compound, system, method, remark, result
"breaking of the W-O bond in a cluster model of WO3, WO2(OH)-OWO2OH, on reaction with Cl⁻ in the aqueous phase", "3 further explicit waters, etchant at 1 mol/L, a path on which the metal first binds the new group", r2SCAN-D4/SMD//B3LYP-D4, "this method missed its lab check; the change with temperature is unreliable; rough, as its top isn't a saddle; the metal has fewer neighbors than in many solids, so may react far more easily than its film; the metal may hold too few waters; ωB97M-V's barriers on metals are below measured ones; forms with a further bridge, which can be much lower, were left out", decadic logarithm of the Eyring–Polanyi rate per bond in s⁻¹ at 80 °C with etchant at 1 mol dm⁻³ 6.4
aqueous-phase Si–N bond scission by F⁻/NH4⁺ in the SiN_x model cluster Si(NH2)F2-NHSiH3, "3 further explicit waters, etchant at 1 mol/L, its parts already together, associative path", PBE0-D3(BJ)/SMD//B3LYP-D4, this method missed its lab check, "ΔG(TS4) vs. separated reactants (H transfer, 25 °C) -23.6 kJ mol⁻¹; Gibbs free energy of the fourth intermediate (adduct) relative to the separated reactants at 25 °C -40.2 kJ mol⁻¹; Gibbs free energy at 25 °C of the fifth transition structure (breaking Si–N bond) referenced to the infinitely separated reactants -12.3 kJ mol⁻¹; ΔGPC relative to isolated reactants (T = 25 °C) -50.8 kJ mol⁻¹"
bare monoclinic-phase ZrO2 (-111) substrate, "surface Zr atom (bonded to 6 O, and to N of the adsorbate; 1.4 Å below the adsorbate-free surface's top heavy atom) beside intact adsorbed NF3, coverage 0.75 per nm²", PBEsol ΔSCF on r2SCAN+rVV10 geometries, "its lab check passed, but had no case like this; at best metastable, as a reacted form is lower; less sure for a transition metal in a compound", zirconium 3d5/2 core-electron binding energy shift (ΔCEBE) from the same level in the substrate 0.03 eV
"hydroxylated m-HfO2(-111) termination (per nm²: 2.3 terminal OH, 2.3 μ-OH, 2.3 H2O)", "C atom (in C4F5; bonded to 2 C and F; C-C 1.33 to 1.43 Å, C-F 1.36 Å) of reacted hexafluorobutadiene (split into F (on Hf) and C4F5 (on O)), coverage 0.76 per nm²", PBEsol ΔSCF on r2SCAN+rVV10 geometries, "its lab check passed, but had no case like this; other products may be lower", "EB(C 1s) (adsorbate-free surface E_vac = 0, calibrated to one experimental line) 292.11 eV"